When MnNb2N3 (Cmcm) is calculated with r²SCAN, the volume is 10.6 Å^3/atom.
When Sb(BF4)F4 (Cmcm) is calculated with r2SCAN+rVV10, the enthalpy of formation is -2.63 eV atom⁻¹.
We ran r²SCAN on Co3In4Ga3 (Im-3m) and found that its magnetic moment is 0.00 Bohr magnetons per atom.
When Fe3CrC2O4F12 (Cm) is calculated with r2SCAN+rVV10, the density ρ is 3.21 g/cm^3, the energy relative to the most stable decomposition products is 42 meV atom⁻¹ and the E_coh is 4.89 eV atom⁻¹.
We ran r²SCAN on the W4Al (210) surface (I4/m) and found that its surface energy is 3.20 J m⁻².
We ran diffusion Monte Carlo on cohesion (with LDA's fixed nodes, against r2SCAN+rVV10) on CO2 (Pa-3) and found that its DMC correction to the cohesive energy is -0.14 eV atom⁻¹.
When V11MnGa6N6 (P31m) (double counting: fixed, bands: r2scan, kelvin: 600) is calculated with r2SCAN+DMFT at 600 K with a fixed double counting, paramagnetic, the DMFT gap in the paramagnetic phase is 0.0 eV, the maximum single-axis long-lived local moment of the paramagnetic phase from DMFT is 2.46 Bohr magnetons and the largest DMFT instantaneous local moment m_inst along the spin quantisation axis is 2.98 Bohr magnetons.
When Nb3Cr2In (P63/mmc) is calculated with r²SCAN, the volume is 17.3 Å^3/atom.
When In2WN4 (Cmcm) is calculated with PET-MAD, harmonic, on a structure that the potential relaxed and DFT didn't, the wavenumber of the lowest-lying q = 0 optical phonon computed with an ML potential (negative for an unstable mode) is 57 1/cm, the highest Γ-point phonon frequency without LO-TO splitting (machine-learning potential) is 947 1/cm, the lowest cell-doubling zone-boundary phonon frequency (MLIP, imaginary modes shown as negative) is 50 1/cm, the MLIP minimum phonon frequency ω_min (negative if imaginary, otherwise 0) is 0 1/cm, the maximum phonon frequency (machine-learning potential) is 953 1/cm and the mean phonon frequency ⟨ω⟩ (MLIP) is 365 1/cm.
We ran r2SCAN+rVV10 on CsBi5Fe6O17 (C2) and found that its bulk elastic modulus is 44 GPa.
When CuMnOSe (P1) is calculated with r2SCAN+rVV10, the magnetic moment is 0.18 Bohr magnetons per atom.
When CuCdO2 (P21/m) is calculated with r2SCAN+U, the density ρ is 6.83 g/cm^3 and the energy relative to the most stable decomposition products is 82 meV atom⁻¹.